Simulation summary

1. CH3NH* → CH3* + NH* on Ru(10-15): rev-vdW-DF2 (remark: not checked against measurements) energy change of the surface reaction, each species adsorbed on its own -0.45 eV